Calculated properties

[hybrid DFT (HSE06)] H_i in a-InGaZnO4 (quench rate 270 K/ps), structure 3, 168 atoms per cell, EF = EC, μ = ½E(H2) (remark: a learned potential made the glass; the activation energy is too high, to judge by measurements): E_f + Em (lowest formation energy, long-range migration barrier), q = +1 = 0.23 eV